Computed values

With HLE16, we obtain for a copper substitutional on palladium (Cu_Pd) in francium palladium bromide (Fr2PdBr6) in Fm-3m (1 of 4 replaced) a largest local magnetic moment (spin contribution) of 0.403 μ_B.
Calculations on a 2D form of manganese tin sulfide (Mn2SnS6) in C2/m (1 monolayer) with r²SCAN+rVV10 yield a largest local magnetic moment (spin contribution) of 3.151 μ_B.